Simulation summary

FeSbO2F2 [C2/c] / DFT-HSE06 (remark: without spin-orbit coupling) / hole Fermi surface complexity factor (HSE06): 2.9 / minimum effective mass of holes over all directions at the HSE06 level: 0.75 m_0 / largest eigenvalue of the HSE06 hole effective mass tensor: 13.75 m_0 / HSE06 minimum direct VB1–VB2 splitting near the VBM: 0.09 eV / assured hole Fermi surface complexity factor (HSE06): 2.5 / assured hole DOS mass m_dh calculated with the HSE06 hybrid functional: 2.62 m_0